Calculated properties

Zr2VFe3 (R-3m), at 16 GPa / r2SCAN meta-GGA (remark: doubtful; without LO-TO splitting) / highest zone-center phonon frequency: 379 cm⁻¹
AuCuSb (F-43m) / rSCAN / volume: 20.6 Å³ per atom
SrCaCd2 (Amm2) / r2SCAN meta-GGA / density of states within about 0.2 eV of the Fermi level: 0.840 states/eV per atom / mean Fermi velocity: 4.401 10⁵ m/s / Drude plasma energy (mean over directions): 4.254 eV / resistivity times mean free path, ρλ (mean over directions): 15.48 10⁻¹⁶ Ω m²
intermetallic Sc2Mn3Ir (R-3m) / mBEEF / calculated band gap: 0.00 eV
gallium antimonide Ga2Sb (P63/mmc), [0001] axis strained uniaxially by -1.2% / PET-OMAD-S (machine-learned potential) / lowest optical phonon at the zone centre (negative if imaginary): 11.88 cm⁻¹
HgPbS2 (P-4m2), at 0.5 GPa / r2SCAN meta-GGA / volume: 30.3 Å³ per atom
intermetallic W5Fe (P4/mmm) / HSE12s / density of states within about 0.2 eV of the Fermi level: 0.348 states/eV per atom / spin polarisation near the Fermi level: 6.88 % / largest spin moment on one atom: 3.510 μB
Sr2In2O2Te3 (C2/m), with the lattice vectors of Sr2Bi2O2Te3 / HISS / calculated smallest direct gap: 1.490 eV
potassium tin arsenide KSnAs (P3m1) / r2SCAN meta-GGA / lowest optical phonon at the zone centre (negative if imaginary): 90.26 cm⁻¹ / mean lattice thermal conductivity at 300 K: 3.252 W/(m K) / lattice thermal conductivity across the c axis at 300 K: 3.897 W/(m K) / lattice thermal conductivity along the c axis at 300 K: 1.961 W/(m K) / mean lattice thermal conductivity at 300 K with a single isotope of each element: 3.300 W/(m K)
barium lanthanum bismuth oxide Ba2LaBiO6 (Fm-3m) / B1WC / calculated smallest direct gap: 4.186 eV [observed: Ba2LaBiO6 (monoclinic double perovskite, C2/m): optical gap 1.77 eV (powder, diffuse reflectance)]
zirconium molybdenum silicide ZrMoSi6 (P4/mmm) / r2SCAN+rVV10 / formation energy: 0.09 eV per atom
Hg3Zn3SeS3Te2 (Cm) / DFT-LDA (remark: doubtful: it includes the strain energy of another functional's geometry) / formation energy: -0.38 eV per atom